| Crystal | Symmetry | Case | Functional | Remark | Formation energy [eV] |
|---|---|---|---|---|---|
| rhombohedral Ge3Si3N8 | R-3m, rhombohedral | Va_Ge^{0} (4-fold site), 28-atom cell, from the pure elements | DFT-PBE | - | 7.49 |
| monoclinic Sb2As2Se3Te3 | Cm, monoclinic | Va_Sb^{0} (site 1 of 2), 30-atom cell, from the pure elements | PBE+D3(BJ) | - | 1.94 |
| Ga5AlN3P3 | P3m1 | neutral Ga vacancy (site 3 of 5), 48-atom cell, from the pure elements | MACE-MPA-0+D3(BJ) (machine-learned potential) | - | 2.96 |
| rhombohedral In3GaPAs3 | R3m, rhombohedral | As_P^{0}, 32-atom cell, from the pure elements | DFT-PBE | - | -0.15 |
| tetragonal LaAlO3 | I4/mcm, tetragonal | O_i^{0}, 40-atom cell, from the pure elements | RPBE | doubtful: it includes the strain energy of another functional's geometry | 3.23 |
| triclinic In5Ga3Se5S3 | P1, triclinic | Va_Ga^{0} (site 1 of 3), 32-atom cell, from the pure elements | PET-OMat-S+D3(BJ) (machine-learned potential) | - | 2.32 |
| zircon-type LuPO4 | I41/amd | neutral P-on-Lu antisite, 36-atom cell, from the pure elements | DFT-PBEsol | - | 8.88 |
| A-type Y2O3 | - | O_i^{0}, 30-atom cell, O-rich | SevenNet-l3i5 (machine-learned potential) | - | 0.54 |
| NaYS2 | R-3m | neutral Y vacancy, 28-atom cell, from the pure elements | DFT-r2SCAN | - | 10.70 |
| cubic Si4C3Ge | P-43m, cubic | Va_Ge^{0}, 64-atom cell, from the pure elements | PET-MAD-S 1.6 (machine-learned potential) | - | 1.40 |
| hexagonal WMoS4 | P-6m2, hexagonal | W_i^{0}, 24-atom cell, from the pure elements | SCAN | doubtful: it includes the strain energy of another functional's geometry | 3.37 |
| trigonal InAlAsSb | P3m1, trigonal | Va_In^{0}, 36-atom cell, from the pure elements | DFT-PBE | doubtful: it includes the strain energy of another functional's geometry | 2.55 |